Ge impurity at the Sigma 3 (111) symmetric tilt boundary about [11̄0] in bcc Mo, 1 solute atom per 0.69 nm² | r2SCAN (remark: this method missed its lab check) | segregation energy at the most stable site, relative to a substitutional site in bulk Mo (negative = favorable segregation): -0.91 eV